Computed values

Compound  Space group  Functional  Result
Ta-Au compound TaAu3  Pm-3m  r2SCAN  D_calc 18.07 g/cm³; average nearest-neighbour interatomic distance 2.927 Å; a 4.139 Å; mean distance between the gold site and the 12 closest atoms 2.927 Å
La-Pt-Ag compound La2Pt3Ag3  Amm2  r2SCAN  D_calc 11.54 g/cm³; average nearest-neighbour interatomic distance 2.872 Å; a 4.594 Å; length of lattice vector b 5.844 Å; c lattice constant 12.72 Å; average distance from the Ag site to its first coordination shell 2.933 Å